Simulation summary

| crystal | space group | case | method | remark | result | measured |
|---|---|---|---|---|---|---|
| MoVN2 | P-6 | - | HSE | - | DOS within ~0.4 eV of EF 0.376 states/eV per atom | - |
| NaNCO | R3m | at 2.5 GPa | r²SCAN | - | volume change -7.172 % | - |
| WC-type NbN | P-6m2 | +4.5% shear strain between [11-20] and [1-100] | GGA-PBEsol | doubtful | electron-phonon coupling constant λ 0.090; electron mean free path at 300 K 26.54 nm | unstrained NbN (phase not stated): electron–phonon coupling constant 0.95 (femtosecond pump-probe reflectivity) |
| Zr2AlC MAX phase | P63/mmc | - | r²SCAN | - | mass per unit volume 5.286 g/cm3; average nearest-neighbor distance 2.486 Å; cell parameter a 3.319 Å; c lattice constant 14.59 Å; mean Zr-site bond distance (CN = 3) 2.296 Å | density 5.3 g/cm³ (theoretical density from lattice parameters), a = 3.32, c = 14.56 Å |
| thortveitite-type scandium pyrogermanate | C2/m | - | HSE | - | computed lowest direct band-gap energy E_dir 6.383 eV | - |
| CoCu2Pd2 | P3m1 | pressure: 16 GPa | r2SCAN+rVV10 | - | magnetization M 0.5 μB per atom | - |
| Y2RhAuAl4 | Amm2 | - | r²SCAN | - | DOS within ~0.2 eV of EF 0.386 states/eV per atom | - |
| YScAlN3 | P3m1 | +1% uniaxial strain parallel to [0001] | PET-OMat-S (machine-learned potential) | - | mean atomic volume 12 A^3/atom | - |